Simulation summary

## Al₂₄SnGe₄TcO₄₈ (space group Cm)
r2SCAN results
remark: the magnetic order is undecided
largest local moment: 1.66 Bohr magnetons
volume magnetization μ0M: 0.04 T
energy change from FM to the most stable non-FM ordering: 0.0 meV per magnetic atom

## YMn₄Al₈ (space group I4/mmm)
r2SCAN results
largest local moment: 2.74 Bohr magnetons
volume magnetization μ0M: 0.00 T
Fermi-level spin polarization magnitude: 0.00 %
energy change from FM to the most stable non-FM ordering: -20 meV per magnetic atom

## Ni2RuPt (space group P4/mmm)
r2SCAN results
largest local moment: 1.91 Bohr magnetons
volume magnetization μ0M: 0.98 T
Fermi-level spin polarization magnitude: 65 %
energy change from FM to the most stable non-FM ordering: 51 meV per magnetic atom

## La17GdCu6O36 (space group C2/m)
HSE06 results
remark: the magnetic order is undecided
largest local moment: 6.90 Bohr magnetons
volume magnetization μ0M: 0.09 T

## Ag₃CrF₆ (space group R3̄c)
PBE0 results
remark: the magnetic order is undecided
largest local moment: 2.43 Bohr magnetons
volume magnetization μ0M: 0.23 T
energy change from FM to the most stable non-FM ordering: 0.0 meV per magnetic atom

## Sr₅In (space group Cmcm)
r2SCAN results
largest local moment: 0.14 Bohr magnetons
volume magnetization μ0M: 0.04 T
Fermi-level spin polarization magnitude: 5 %

## V₁₇S₃₂ (space group P1)
r2SCAN results
largest local moment: 1.74 Bohr magnetons
energy change from FM to the most stable non-FM ordering: 6 meV per magnetic atom

## Li2FeO3 (space group C2/m)
r2SCAN+U results
largest local moment: 3.28 Bohr magnetons
volume magnetization μ0M: 0.00 T
energy change from FM to the most stable non-FM ordering: -57 meV per magnetic atom